DFT results

Compound  Case  Method  Remark  Mg 2p3/2 core-level shift with respect to the substrate line [eV]  ΔBE_initial(Mg 2p3/2) vs. substrate peak [eV]  Final-state relaxation term in BE(Mg 2p3/2) − BE(substrate Mg 2p3/2) [eV]
bare MgO(100) surface  surface Mg atom (bonded to H and 5 O; level with the adsorbate-free surface's top heavy atom) beside intact adsorbed SiH2(NEt2)2, coverage 0.57 per nm²  r2SCAN ΔSCF on r2SCAN+rVV10 geometries  its lab check passed, but had no case like this  0.55  0.48  0.07